Calculated properties

Within DFT-HSE06, dzharkenite (FeSe₂) is found to have a calculated minimum vertical gap between the valence and conduction bands of 1.58 eV. K3CoO2 (space group P42/mnm) was studied in DFT-PBE, where its atomic volume equals 22.4 A^3/atom.